First-principles data

formula  case  functional  remark  result
F-43m 3C-SiC with Ti impurities filling 3.12% of the C sites (N_Ti = 1.5×10²¹ cm⁻³)  periodic doping, neutral charge state, lattice vectors held at pristine r2SCAN values, 3m symmetry at the dopant, SOC off  HSE06 on r2SCAN geometries  not checked against measurements  calculated mean energy of the lowest impurity band in the gap (above the valence band edge) 1.14 eV; calculated bottom of the lowest impurity band in the gap (above the valence band edge) 1.08 eV; calculated top of the lowest impurity band in the gap (above the valence band edge) 1.32 eV; filling of the lowest impurity band in the gap 100 %; share on Ti of the lowest impurity band in the gap 44 %; share on Ti's neighbors of the lowest impurity band in the gap 23 %
MgZnO2 (Pmc2₁) with 12.5% Ge substitution for Mg (2.6×10²¹ cm⁻³)  ordered alloy phase, periodic dopants in the neutral charge state, undoped r2SCAN lattice vectors, spin-orbit effects omitted  LAK on r2SCAN geometries  not checked against measurements; the host is distorted throughout the cell; the valence band edge is ill-defined  calculated mean energy of the lowest impurity band in the gap (above the valence band edge) 0.17 eV; calculated bottom of the lowest impurity band in the gap (above the valence band edge) 0.08 eV; calculated top of the lowest impurity band in the gap (above the valence band edge) 0.25 eV; filling of the lowest impurity band in the gap 100 %; share on Ge of the lowest impurity band in the gap 0.0 %; share on Ge's neighbors of the lowest impurity band in the gap 23 %
N-doped 2H-MoTe2 (P63/mmc, 6.25% of Te sites substituted, 1.6×10²¹ cm⁻³)  layered bulk, periodic dopants (q = 0), undoped r2SCAN+rVV10 cell, w/o SOC  TASK on r2SCAN+rVV10 geometries  not checked against measurements  calculated mean energy of the lowest impurity band in the gap (above the valence band edge) 0.64 eV; calculated bottom of the lowest impurity band in the gap (above the valence band edge) 0.31 eV; calculated top of the lowest impurity band in the gap (above the valence band edge) 1.26 eV; filling of the lowest impurity band in the gap 50 %; share on N of the lowest impurity band in the gap 3 %; share on N's neighbors of the lowest impurity band in the gap 67 %
substitutionally Ge-doped MgZnO2 (Pmc21), Ge_Zn on 3.12% of the Zn sites, 6.6×10²⁰ cm⁻³  chemically ordered alloy, neutral supercell dopants, host r2SCAN lattice constants, m site symmetry, SOC neglected  LAK on r2SCAN geometries  not checked against measurements; another form is close in energy, and other methods may prefer it  calculated mean energy of the lowest impurity band in the gap (above the valence band edge) 0.11 eV; calculated bottom of the lowest impurity band in the gap (above the valence band edge) 0.04 eV; calculated top of the lowest impurity band in the gap (above the valence band edge) 0.16 eV; filling of the lowest impurity band in the gap 100 %; share on Ge of the lowest impurity band in the gap 3 %; share on Ge's neighbors of the lowest impurity band in the gap 15 %